Simulation summary

zinc-blende GaAs in F-43m, Be_Ga-As_Ga, charge 0, spin 1/2, about Cs symmetry, nucleus: As with 3 Ga at 2.46 to 2.47 Å and 1 As at 2.58 Å, with the most spin; r2SCAN on HSE06 geometries (remark: the isotropic part lacks core polarization; in a test radical the isotropic part was over 25% off the all-electron value); isotropic part of the ⁷⁵As hyperfine interaction: 247 MHz; ⁷⁵As dipolar hyperfine coupling A_dip (A∥ = A_iso + 2A_dip): 67.6 MHz